Simulation summary

compound & symmetry & case & method & remark & result \\
\hline
orthorhombic Cu$_2$ZnSiSe$_4$ & Pmn2$_1$ & tellurium incorporated on the copper sublattice (Te$_{Cu}$), site fraction 1/8 & HSE06 & - & calculated E$_{LUMO}$ − E$_{HOMO}$ 0.000 eV \\
triclinic lithium lead cadmium telluride LiPb$_5$Cd$_2$Te$_8$ & P1 & dopants on mutually distant sites & PBEsol & - & calculated E$_{LUMO}$ − E$_{HOMO}$ 0.000 eV \\
triclinic In$_6$PAs$_2$Sb$_3$ & P1 & - & HSE06 & - & calculated E$_{LUMO}$ − E$_{HOMO}$ 0.106 eV \\
rhombohedral CdHgSTe & R3m & neutral cadmium on the mercury site (Cd$_{Hg}$) (next to 3 S and 1 Te), simulation box of 32 atoms & PBEsol & - & calculated E$_{LUMO}$ − E$_{HOMO}$ 0.000 eV \\
hexagonal intermetallic SrAuBi & P6$_3$mc & neutral vacancy on the bismuth sublattice (V$_{Bi}$), simulation box of 24 atoms & HSE06 & - & calculated E$_{LUMO}$ − E$_{HOMO}$ 0.000 eV \\
hexagonal WO$_3$ & P6$_3$/mcm & phosphorus incorporated on the oxygen sublattice (P$_{O}$) (next to 1 W), site fraction 1/18 & TASK & - & calculated E$_{LUMO}$ − E$_{HOMO}$ 0.667 eV \\
monoclinic calcium palladium fluoride CaPdF$_5$ & C2/c & oxygen incorporated on the fluorine sublattice (O$_{F}$) (site 1 of 3), doped with 5% oxygen & PBEsol & - & calculated E$_{LUMO}$ − E$_{HOMO}$ 0.000 eV \\
tetragonal barium strontium hafnium oxide Ba$_2$SrHf$_2$O$_7$ & I4/mmm & lanthanum incorporated on the barium sublattice (La$_{Ba}$), site fraction 1/4 & HSE06 & - & calculated E$_{LUMO}$ − E$_{HOMO}$ 0.000 eV \\
tetragonal cesium gadolinium telluride CsGdTe$_4$ & P4/nbm & - & PBEsol & - & calculated E$_{LUMO}$ − E$_{HOMO}$ 0.000 eV \\
ordered In0.2Ga0.2Al0.6N & Cm & carbon atom occupying a nitrogen lattice site (C_N) (next to 2 Al, 1 Ga and 1 In), sublattice concentration 1/15 & HISS & doubtful & calculated E$_{LUMO}$ − E$_{HOMO}$ 1.800 eV \\
Li6CuB4O10 & P1 & neutral O vacancy (site 9 of 10), 42-atom cell & DSH & - & calculated E$_{LUMO}$ − E$_{HOMO}$ 2.532 eV; total magnetization of the cell 0.000 μ_B; largest atomic spin magnetic moment 0.699 μ_B \\
tetragonal barium silver oxide BaAgO$_2$ & P4/mmm & gold incorporated on the silver sublattice (Au$_{Ag}$) (site 1 of 2), doped with 12.5% gold & r2SCAN & - & calculated E$_{LUMO}$ − E$_{HOMO}$ 0.000 eV \\